Calculated properties

Task: estimate the DFT (LDA) result for CrMnTe2 (Imm2) (remark: doubtful: it includes the strain energy of another functional's geometry).
Answer: energy of formation 0.28 eV/atom

Q: What does DFT (PBEsol) give for orthorhombic MgCdSn2O6 (Pmn21, no. 31)?
A: The energy of formation is -1.81 eV/atom.

Q: What does DFT (PBEsol) give for trigonal W3MoN4 (P3m1, no. 156) (remark: doubtful: it includes the strain energy of another functional's geometry)?
A: The energy of formation is -0.24 eV/atom.

Task: estimate the r²SCAN+rVV10 result for trigonal WMoS3Te (P3m1, no. 156) (remark: doubtful: it includes the strain energy of another functional's geometry).
Answer: energy of formation -0.76 eV/atom